amorphous InGaZnO4, O atom (bonded to 1 In, 1 Ga and 1 Zn; 2.29 Å from the defect) at interstitial H (charge -1; as a hydroxyl; nearest metals Ga at 2.5 Å, Ga at 2.7 Å, In at 2.7 Å, Zn at 2.7 Å and Ga at 2.8 Å) by HSE06 on r2SCAN geometries (remark: such values missed their lab check; a learned potential made the glass; it may ionize in a larger cell; metals trap two of the electrons, and in HSE06 such forms are almost never as stable as charge +1; includes a lasting rearrangement of the glass) => quadrupole coupling C_Q of ¹⁷O 5.09 MHz